Na3LiC2O6 (P-6m2) / SevenNet-l3i5+D3(BJ) (machine-learned potential) (remark: doubtful: the cell and its end members may not have kept one structure) / alloy formation enthalpy from the P63/mmc parent compounds Na2CO3 and Li2CO3: 41.75 meV/atom